Calculated properties

The reaction [C6H5O]* + MoCl5 → Cl* + [C6H5O]MoCl4 at a full inhibitor layer of phenol (bound by phenol + OH* → C6H5O* + H2O; 3.6 per nm²) on amorphous Al2O3 with 7.2 OH per nm² (1.11 nm² cell, gas at 10 Pa) was studied in transition-state theory on rev-vdW-DF2//r2SCAN+rVV10 (remark: not checked against measurements; from a constrained structure, not a true saddle; one patch of a glass that a learned potential made; the constraint may raise the top; the products lie above the transition state; the slab has a lower form; with estimated vibrations), where its log10(r_net / s⁻¹) per site at 250 °C, competing reactions neglected equals -6.7, its log10(r_net / s⁻¹) per site at 400 °C, competing reactions neglected equals -5.7 and its log10(r_net / s⁻¹) per site at 550 °C, competing reactions neglected equals -5.1. Within transition-state theory on r2SCAN+rVV10, the reaction [C11H19O2]* + Ru(tmm)(CO)3 → [C11H19O2]Ru(tmm)(CO)2* + CO (Ru(tmm)(CO)3 = tricarbonyl(trimethylenemethane)ruthenium) at a full inhibitor layer of 2,2,6,6-tetramethyl-3,5-heptanedione (enol) (bound by Hthd + NH2* → C11H19O2* + NH3; 1.7 per nm²), less one molecule per cell, on amorphous Si3N4, surface groups: 4.3 NH2/nm² + 4.3 NH/nm² (at a gas pressure of 10 Pa, in a 1.16 nm² simulation cell) (remark: not checked against measurements; an unconfirmed saddle; its edge-sharing tetrahedra may be unusually reactive; one patch of a glass that a learned potential made; the reference layer relaxed to a lower form; the slab has a lower form; with estimated vibrations) is found to have a log10(r_net / s⁻¹) per site at 150 °C, competing reactions neglected of -19.0, a log10(r_net / s⁻¹) per site at 250 °C, competing reactions neglected of -15.4 and a log10(r_net / s⁻¹) per site at 350 °C, competing reactions neglected of -12.9.